First-principles data

[ωB97M-V with measured sublimation enthalpies] Mo(CH2CHCH2)4 (g) + 12 O2 (g) = Mo (s) + 12 CO2 (g) + 10 H2 (g) (remark: this method missed its lab check): reaction enthalpy at 298 K = -51.31 eV